triclinic Cd₃Ga₂N₂O₄Zn (space group P1) by DFT (PBEsol) -> mixing enthalpy with respect to Cmc21 Zn₂GaNO₂ and Cmc21 Cd₂GaNO₂ 7.589 meV atom⁻¹